First-principles data

We ran PBEsol+D3(BJ) on a CaLi₄Sb₂(11-20) slab (No. 166) (film thickness 9.3 Å) and found that its E_vac − E_CBM is 2.95 eV.
When an AsMgPSn(010) slab (No. 9) (film thickness 12.7 Å) is calculated with HSE06, the valence band maximum below the vacuum level is 5.80 eV.
We ran PBEsol on the point defect Ag_Rh (next to 6 Sc and 2 Zr) in Rh₆Sc₅Zr (No. 12) (1 out of 18) and found that its substitutional energy is 1.69 eV.
We ran HSE06 on the (001) surface of YAlO3 (Pnma) (7.7 Å film) and found that its average nearest-neighbor distance is 1.939 Å, its separation of the film's two opposite outermost atomic planes is 7.035 Å and its shortest nearest-neighbor distance is 1.812 Å.